a Ga vacancy with added 2 H near the interface of amorphous SiO2 on amorphous InGaZnO4, 2.6 Å into the amorphous InGaZnO4 from interface 1 by r²SCAN (remark: one site in one model; includes a wider rearrangement of the stack; not checked against measurements) → binding energy, positive = bound, referenced to 2 separate H interstitial atoms 6.0 Å into the amorphous InGaZnO4, at EF = E_mid(a-InGaZnO4) 1.96 eV, interstitial-H binding energy (positive if bound) relative to 2 separate H_i 6.0 Å into amorphous InGaZnO4, Fermi energy at the a-InGaZnO4 CBM 1.96 eV